compound	case	method	remark	Bader charge on the reacting Hf atom in the transition state [e]	Bader charge on the reacting O atom in the transition state [e]	Bader charge on the reacting Ga atom in the transition state [e]	Bader charge on the reacting C atom in the transition state [e]
bare monoclinic HfO2(-111)	reaction GaMe3 → GaMe2* + Me* (dissociative adsorption), computational cell spanning 1.31 nm^2	r²SCAN+rVV10	the saddle may be that of another motion; charges from the smooth valence density	2.60	-1.29	1.43	-0.40